Simulation summary

Within DD-r²SCAN, interstitial Rh in beta-Si3N4 in P63/m (net spin 0 μB at charge -1 and 1 μB at charge -2) (remark: one charge is never the lowest (negative U)) is found to have a (-/2-) level relative to the valence band maximum of 6.22 eV and a (-/2-) level's depth below the conduction band minimum of 0.73 eV.
Within HSE, an interstitial hydrogen atom in CdI2-type HfS2 is found to have a (+/-) level relative to the valence band maximum of 1.62 eV and a (+/-) level's depth below the conduction band minimum of 0.22 eV.
interstitial O in amorphous In-Ga-Zn oxide (In:Ga:Zn = 2:1:3) (at a site where it rests at charge 0 as a peroxide ion, with O bonded to Zn at 1.95 Å, Zn at 1.97 Å, Zn at 2.43 Å, and O bonded to Zn at 1.95 Å, In at 2.22 Å) was studied in r²SCAN (remark: a learned potential made the glass; not checked against measurements, and a related check on crystals missed; one site in one model), where its (0/2-) level relative to the valence band maximum equals 0.42 eV.
Within HSE06 on r²SCAN geometries, Ru interstitial in a-Zr2Al2O7 (mean over cells' lowest sites) (remark: not checked against measurements; a learned potential made the glass) is found to have a (4+/3+) level relative to the valence band maximum of 1.65 eV, a (3+/2+) level relative to the valence band maximum of 2.46 eV, a (2+/0) level relative to the valence band maximum of 3.31 eV and an acceptor ionization energy (0/-) of 4.58 eV.
An interstitial nitrogen atom in α-quartz SiO2 in P3221, No. 154 (net spin 1 μB at charge 0 and 0 μB at charge -1) was studied in HSE, where its acceptor ionization energy (0/-) equals 4.88 eV and its (0/-) level's depth below the conduction band minimum equals 2.95 eV.
An interstitial platinum atom in ferroelectric orthorhombic ZrO2 was studied in HSE (remark: a lower state may be missing; the guest may have taken a host atom's site; spin-orbit coupling matters here, and is left out; less sure for a partly filled d or f shell; the carriers may be the host's own; a charge may not be stable; the host's gap may be too narrow; this method missed its lab check), where its (2-/4-) level relative to the valence band maximum equals 5.18 eV and its (2-/4-) level's depth below the conduction band minimum equals 0.34 eV.
Within HSE, manganese substituting for gallium in zinc-blende GaAs (net spin 4 μB at charge 0 and 5 μB at charge -1) (remark: depends on the cell's size) is found to have an acceptor ionization energy (0/-) of 0.13 eV and a (0/-) level's depth below the conduction band minimum of 1.22 eV. Experiment gives GaAs (F-43m) a defect level above the valence band of 113 meV, or 0.113 eV (for Mn, acceptor, Ga site) and a defect level above the valence band of 113 meV (for Mn, acceptor, neutral ground state, bulk).
Within r²SCAN, N on O's site in amorphous InGaZnO4 (at an O site originally bonded to Ga at 1.90 Å, Zn at 2.13 Å, In at 2.18 Å, In at 2.25 Å) (remark: a learned potential made the glass; not checked against measurements, and a related check on crystals missed; one site in one model) is found to have a (+/-) level relative to the valence band maximum of 0.69 eV.
Sulfur substituting for oxygen in alpha-Al2O3 in R-3c, No. 167 (net spin 0 μB at charge +4 and 1 μB at charge +3) was studied in DD-r²SCAN (remark: it has rearranged away from the named sites; one charge is never the lowest (negative U); an unsure charge correction), where its (4+/3+) level relative to the valence band maximum equals 4.69 eV and its (4+/3+) level's depth below the conduction band minimum equals 5.46 eV.
A defect pair of carbon substituting for oxygen and an interstitial lithium atom in monoclinic HfO2 (in its lowest form at each charge) was studied in DD-r²SCAN (remark: not checked against measurements), where its (+/0) level relative to the valence band maximum equals 2.90 eV, its pressure coefficient of the energy separation from the VBM up to the (+1/0) level equals -11 meV/GPa and its rate of change with pressure of EC − ET for the (+1/0) level equals 19 meV/GPa.
Ti on W's site beside an adatom of H in free-standing monolayer 2H-WS2 was studied in r²SCAN+rVV10 (remark: depends on the cell's size; the same atoms are lower as another defect; such values missed their lab check), where its (+/0) level relative to the valence band maximum equals -0.17 eV, its donor ionization energy (+/0) equals 2.15 eV and its ε(+1/0) vs. vacuum equals -6.13 eV.
A defect pair of a carbon interstitial and an interstitial oxygen atom in 4H-SiC in P63mc, No. 186 (in its lowest form at each charge) was studied in HSE (remark: not checked against measurements), where its (+/0) level relative to the valence band maximum equals 1.96 eV, its pressure coefficient of the energy separation from the VBM up to the (+1/0) level equals -4 meV/GPa and its rate of change with pressure of EC − ET for the (+1/0) level equals 6 meV/GPa.